Simulation summary

* α-cristobalite SiO2(101) with 4.9 Si-CH3 per nm², etch step (*O)3Si(CH3) + H2O(g) → (*O)3Si(OH) + CH4(g) (H2O replacing CH3), cell area 1.63 nm²: RPBE//r2SCAN+rVV10 (remark: r2SCAN+rVV10 missed its lab check on barriers) E_a (from the adsorbed state) 2.31 eV, saddle-point energy relative to the separated-reactant asymptote 2.42 eV, energy barrier for the back reaction from the adsorbed product complex 3.52 eV, overall reaction barrier, taken as the greatest climb from any state to a later one on the energy profile including desorption 2.42 eV
* otherwise Cl-terminated Si(001)-(2×1), reaction SiH3Cl(g) → SiH2Cl* + H* (dissociative adsorption) at the two atoms of one dimer (bare Si and bare Si), cell area 2.36 nm²: r2SCAN+rVV10 (remark: this method missed its lab check on barriers) activation energy E_a measured from the adsorbed state 0.14 eV, saddle-point energy relative to the reactant asymptote -0.52 eV, barrier ΔE‡ to the back reaction 1.95 eV